r2SCAN+rVV10 run on cubic Mg2PtAg intermetallic [Fm-3m, no. 225], dilute solid solution of copper finished: heat of solution of Cu = 0.13 eV, heat of solution of Cu at saturation = 0.15 eV, change of volume by one atom of Cu = -4.7 Å³